Si(111) with top-site H termination (one H per top Si atom) and 2.6 Cl per nm² substituted for H, 1.15 nm² slab cell
functional: rev-vdW-DF2//r²SCAN+rVV10
remark: r2SCAN+rVV10 missed its lab check on level shifts
shift of the vacuum level from the unmodified surface (against the potential deep in the slab): 0.54 eV

WZ-ZnO(10-10) (clean surface + 11.9 H_ads per nm²), 1.34 nm² slab cell
functional: HSE06//r²SCAN+rVV10
shift of the vacuum level from the unmodified surface (against the potential deep in the slab): 0.85 eV

initially bare monoclinic ZrO2(-111), after replacing 10.5 O per nm² by 2 F each, 1.33 nm² cell
functional: r²SCAN+rVV10
remark: a rebuilt layer, which a real surface needn't reach
shift of the vacuum level from the unmodified surface (against the potential deep in the slab): 2.01 eV

initially clean MgO(100) with 11.4 adsorbed HF molecules per nm², 1.41 nm² slab cell
functional: HSE06//r²SCAN+rVV10
remark: a rebuilt layer, which a real surface needn't reach
shift of the vacuum level from the unmodified surface (against the potential deep in the slab): 0.17 eV